DFT results

compound, space group, system, theory, remark, result
"amorphous multicomponent oxide with In, Ga and Zn cations in a mole ratio of 3:1:1", -, "In atom (bonded to 6 O at 2.11 to 2.35 Å), defect-free, melt-quenched sample 3", HSE06 on r2SCAN geometries, "such values missed their lab check, which had only other elements; a learned potential made the glass", quadrupole coupling C_Q of ¹¹⁵In 176 MHz
wurtzite BeO, P63mc, "N on O's site, neutral, 1 unpaired electron, 1e20 defects/cm³", HSE06 (partly with r2SCAN force constants) + T-matrix and Boltzmann transport, the same calculation in r2SCAN missed its lab check; leaves out scattering by the defect's spin or reorientation, lattice thermal conductivity at 300 K (perpendicular to c) 226 W/(m K); lattice thermal conductivity at 300 K (along c) 213 W/(m K)
gaseous Ru(allyl)I(CO)2, -, name: (allyl)dicarbonyliodoruthenium, r2SCAN-D4//ωB97X-D3(BJ), "not checked against measurements; probably a little low, as the bonds to iodine come out too short", vertical electron affinity 1.52 eV; anion vertical detachment energy 2.70 eV
amorphous Al2O3 with 7.2 OH per nm², -, "reaction Hf(MeCp)2Me(OMe) → Hf(MeCp)2(OMe)* + Me* (Hf(MeCp)2Me(OMe) = methoxo(methyl)bis(methylcyclopentadienyl)hafnium), 2.22 nm² cell", optB88-vdW//r2SCAN+rVV10, r2SCAN+rVV10 missed its lab check on barriers; includes a rearrangement of the surface; one patch of a glass that a learned potential made; the slab has a lower form, activation barrier (from the adsorbed state) 1.19 eV
"conversion of surface-bound cyclo[CCHCHCHCHCH] to cyclo[CCHCHCCHCH] by O adatoms, with OH* as co-product, on W(110)", -, -, rev-vdW-DF2, -, C-H distance in the transition state (breaking bond) 1.63 Å; H-O distance in the transition state (forming bond) 1.16 Å; magnitude of the transition state's imaginary frequency (rigid slab) 1062 cm-1; net Bader charge on the adsorbate in the transition state -2.31 e; zero-point correction to the forward barrier -0.16 eV
"gas-phase electron–ClF5 collision process yielding the ClF4⁺ fragment ion, a neutral F atom and 2 free electrons", -, -, ωB97M-V//ωB97X-D3(BJ), not checked against measurements, thermochemical threshold energy at 0 K 12.75 eV
gaseous La(iPr-fmd)2, -, "name: bis(N,N'-diisopropylformamidinato)lanthanum", ωB97M-V//ωB97X-D3(BJ), not checked against measurements, vertical ionization energy 4.10 eV; adiabatic ionization energy 3.91 eV; adiabatic electron affinity 0.18 eV; anion vertical detachment energy 0.27 eV
the reaction MoOBr3* → MoOBr2* + Br* on Si-terminated tetragonal MoSi2(112), -, -, harmonic transition-state theory on r2SCAN+rVV10//rev-vdW-DF2, the same calculation in rev-vdW-DF2 missed its lab check on barriers, "log10 of the forward rate constant in s⁻¹ (200 °C) 8.6; log10 of the forward rate constant in s⁻¹ (300 °C) 9.3; log10 of the forward rate constant in s⁻¹ (400 °C) 9.7; log10 of the backward rate constant in s⁻¹ (300 °C, per site at unit coverages) 3.6"
"Y,Ge-codoped polar orthorhombic (Pca2_1) Hf0.5Zr0.5O2 with Y on 6.25% and Ge on 3.12% of the cation sites and compensating vacancies on 1.56% of the O sites", -, "zero stress, one Zr15Hf14Y2GeO63 SQS supercell, coherent switching, oxygen moving across the cation planes, Pbcm pathway", DFT-r2SCAN, not checked against measurements, "switching barrier 152.9 meV per formula unit; energy of the reversed state relative to the start, with the dopants left in place 9.3 meV per formula unit; spontaneous polarization (half the charge switched along c) 70.5 μC/cm²"
Si(100)-(2×1):H with one H per dimer atom, -, "reaction Si-H* + Ru(cymene)(chd) → Si-Ru(chd)(cymene·H)* (Ru(cymene)(chd) = (1,3-cyclohexadiene)(p-cymene)ruthenium), A = 1.18 nm² per cell", optB88-vdW//r2SCAN+rVV10, not checked against measurements; the product is barely a minimum, reaction energy (from the separated reactants to the adsorbed products) 0.16 eV
"SiH4 on unpassivated, bare Re(0001)", -, "molecular adsorption, coverage 0.95 nm⁻²", r2SCAN+rVV10, "partly dissociated, with a bond stretched by over 18%", shortest bond from adsorbate Si to surface Re 2.46 Å; shortest bond from adsorbate H to surface Re 1.78 Å; largest change in Si-H bond length on adsorption 0.272 Å
"amorphous multicomponent oxide with In, Ga and Zn cations in a mole ratio of 10:1:1", -, "Zn atom (bonded to 5 O; 2.66 Å from the defect) at an O vacancy holding two H (charge +2; as one H on metal and a hydroxyl; the missing O was bonded to 3 In and 1 Zn; nearest metals In at 1.9 Å, In at 2.3 Å, Zn at 2.6 Å, In at 2.8 Å and In at 3.4 Å)", DFT-r2SCAN, such values missed their lab check; a learned potential made the glass, quadrupole coupling C_Q of ⁶⁷Zn -18.0 MHz; field-gradient asymmetry η 0.11
"AlN(0001) (top-layer Al sites: 75% Al-OH, 25% Al-H2O)", -, "etch step *Al + *OH + HF(g) + NH3(g) → *Al-F + H2O(g) + NH3(g) (HF turning OH into H2O, with NH3 as the proton's relay), simulation cell of 1.00 nm²", rev-vdW-DF2//r2SCAN+rVV10, "not checked against measurements; a better way to the gas may need less; other bonds change too; the polar slab has an unscreened field; the surface is metastable, as it has a lower form", desorption energy of both gaseous products 1.26 eV
reaction MoO2(acac)2(g) + 1/3 HCOOH(g) → Mo(s) + 11/3 CH3CHO(g) + 3 CO(g), -, acac: acetylacetonate, CCSD(T) with measured sublimation enthalpies, -, reaction enthalpy at 298 K 4.03 eV
amorphous Ta2O5 with 4.7 OH per 100 Å² of surface, -, "reaction C4H12NOSi* + H2 → C4H13NOSi + H* at a full inhibitor layer of bis(dimethylamino)dimethylsilane (bound by SiMe2(NMe2)2 + H* → SiC4H12N* + C2H7N; 3.1 per nm²), 1.27 nm² supercell, gas pressure 10 Pa", transition-state theory on r2SCAN+rVV10, this method missed its lab check on layers' densities and losses; one patch of a glass that a learned potential made; the slab has a lower form; with estimated vibrations, Arrhenius activation energy of desorption of the gaseous product (250 °C) 0.79 eV; log10 of the prefactor of desorption of the gaseous product in s⁻¹ (250 °C) 19.5; log10 of the rate constant of desorption of the gaseous product in s⁻¹ (250 °C) 11.9
[Pb(C3H4N2)(OH)(H2O)2]⁺ in aqueous solution, -, "seesaw, singlet, ligand bound by 1 ring N, protonated at ring N; ligand, in any protonation state: imidazole", B3LYP-D4/C-PCM with no outer waters, -, O-H bond length of the most positive H 0.971 Å; zero-point energy 344.4 kJ/mol; coordination number of Pb 4
"SiO2 (amorphous, surface OH: 4.1 nm⁻²)", -, "band of the O-H stretch of hydrogen-bonded OH bonded to Si (one mode per cell) at the reacting site after the step O-H* + O-SiCl3* → (O)2SiCl2* + HCl (earlier: SiCl4 binds at O-H and loses Cl as HCl), in-plane cell area of 1.5 nm²", DFT-PBEsol, "not checked against measurements; one small patch, and a learned potential made the glass; the product may have lower forms; rough, from few k-points", "infrared intensity (per cell, summed over both in-plane directions) 1200 km/mol"
CrB-type scandium monosilicide, -, "(100) single crystal, in-plane transport perpendicular to [001], fully diffuse surface scattering (p = 0)", r2SCAN + a Boltzmann size-effect model, not checked against measurements; its bulk resistivity comes from a calculation that missed its lab check, thin-film resistivity at 295 K (5 nm thick) 47.8 μΩ cm; thin-film resistivity at 295 K (10 nm thick) 39.3 μΩ cm; thin-film resistivity at 295 K (20 nm thick) 34.7 μΩ cm
"amorphous multicomponent oxide with In, Ga and Zn cations in a mole ratio of 1:4:1", -, "In atom (bonded to 5 O at 2.03 to 2.35 Å), defect-free, melt-quenched sample 2", LAK on r2SCAN geometries, "such values missed their lab check, which had only other elements; a learned potential made the glass", quadrupole coupling C_Q of ¹¹⁵In -300 MHz
amorphous HfO2 with 6.7 OH per 100 Å² of surface, -, "reaction Hf(NMe2)4 → HfC8H24N4(H)* (in which the surface's O-H bond parts, with what it took from the surface in brackets; Hf(NMe2)4 = tetrakis(dimethylamido)hafnium) at a full inhibitor layer of trimethoxy(propyl)silane (bound by Si(nPr)(OMe)3 + H* → SiC5H13O2* + CH4O; 2.5 per nm²), less one molecule per cell,, A = 1.19 nm² per cell", r2SCAN+rVV10, not checked against measurements; one patch of a glass that a learned potential made, "transition-state energy (relative to the separated reactants) -0.53 eV; activation barrier (from the adsorbed state) 0.40 eV; shift of the transition-state energy by the inhibitor (inhibited less uninhibited surface, each at its best site) 1.92 eV; reaction energy (from the separated reactants to the adsorbed products) -0.97 eV"
gas-phase dissociation Hf(OMe)3(SMe)⁻ → Hf(OMe)3⁻ + SMe, -, -, ωB97M-V//ωB97X-D3(BJ), not checked against measurements; the ion is at best metastable; a dipole-bound anion wouldn't show in this basis, dissociation energy at 0 K 3.19 eV
"amorphous multicomponent oxide with In, Ga and Zn cations in a mole ratio of 2:1:2", -, "Zn atom (with a share of the trapped electrons; neighbours O at 1.95, 2.00 and 2.09 Å; nearest metal Zn at 2.50 Å; 1.59 Å from the defect) at an O vacancy (charge 0; the missing O was bonded to 1 In, 1 Ga and 2 Zn; nearest metals Zn at 1.6 Å, Ga at 1.8 Å, Zn at 1.8 Å, In at 2.9 Å and Zn at 3.4 Å)", DFT-r2SCAN, a learned potential made the glass, gain of s electrons in the atom's sphere (relative to the same atom without the defect) 0.06
hexagonal YAl3, "P63/mmc, hexagonal", Cl atom occupying an Al lattice site, RPBE, not checked against measurements, "formation energy relative to that of Cl's most stable site (extreme Al-rich limit, where a native defect costs no energy) 0.21 eV; formation energy relative to that of Cl's most stable site (extreme Y-rich limit, where a native defect costs no energy) 0.00 eV; formation energy relative to that of Cl's most stable site (chemical potentials midway between their two extremes) 0.00 eV"
gaseous Zr(GeH3)Cl3, -, name: trichloro(germyl)zirconium, ωB97M-V//ωB97X-D3(BJ), -, Zr 4d share of the extra electron's orbital in the relaxed anion 77 %; Cl 3p share of the extra electron's orbital in the relaxed anion 10 %; share of the extra electron's orbital in the relaxed anion that lies outside the free atoms' occupied shells 7 %; root-mean-square radius of the extra electron's orbital in the relaxed anion 1.6 Å
gas-phase reaction [Cu(OAc)]2 → 2 Cu(OAc), -, -, a collision-limit estimate on CCSD(T)//PBE0-D3(BJ), not checked against measurements, log10 of an upper bound on the high-pressure rate constant in s⁻¹ (200 °C) -22.1; log10 of an upper bound on the high-pressure rate constant in s⁻¹ (300 °C) -14.8; log10 of an upper bound on the high-pressure rate constant in s⁻¹ (400 °C) -9.6
"cyclo[CH2CH2CH2CHCH]/TiSi(210) (Si termination, b < c < a)", -, -, detailed balance with unit sticking on rev-vdW-DF2, this method missed its lab check on binding energies, log10 of the desorption rate constant in s⁻¹ (200 °C) 8.4; log10 of the desorption rate constant in s⁻¹ (300 °C) 9.9; log10 of the desorption rate constant in s⁻¹ (400 °C) 10.8
"Ru(0001), with a full layer of H in fcc hollows", -, "C atom (in C2H2F3O2; bonded to 3 F and C) of reacted CF3COOH (turned into C2H2F3O2 (with H from the slab, on Ru)), coverage 0.99 per nm²", PBEsol ΔSCF on r2SCAN+rVV10 geometries, not checked against measurements; other products may be lower, "core-level C 1s binding-energy shift (relative to C bonded to 3 F and C in gaseous CF3COOH, after adding the adsorbate-free surface's work function) -2.12 eV"
appearance of F⁺ from gaseous RhF(NH2) under electron impact (co-products: Rh(NH2) + 2 e⁻), -, -, CCSD(T)//ωB97X-D3(BJ), not checked against measurements; a ground state's spin is unsure, thermochemical threshold energy at 0 K 21.60 eV
monoclinic zirconium oxide, -, Ag interstitial defect, DFT-HSE06, a further charge may be stable; a lower state may be missing; this method missed its lab check, highest stable charge 3 e; lowest stable charge -1 e
beta-Si3N4, P63/m, "C on N's site, charge -1, Cs symmetry, local vibrational mode: the only one", HSE06 at r2SCAN's lattice, may lie within the host's longitudinal optical band, harmonic wavenumber 1178 cm-1
an adlayer of tmeda on Co(0001), -, "0.85 nm² cell, tmeda: tetramethylethylenediamine", rev-vdW-DF2, not checked against measurements, mean adsorption energy per adsorbate (negative if bound) (1.2 per nm²) -1.45 eV; mean adsorption energy per adsorbate (negative if bound) (2.4 per nm²) -1.04 eV
interstitial C at the asymmetric 104° grain boundary (2 -3 5)/(-1 0 -1) in MnP-type NiSi, -, "site ranked 3 of 147 from the most stable by a learned potential, 0.79 solute atoms per nm²", DFT-r2SCAN, not checked against measurements; may depend on the cell's size, segregation energy from its most stable site in bulk NiSi (negative if bound) -1.56 eV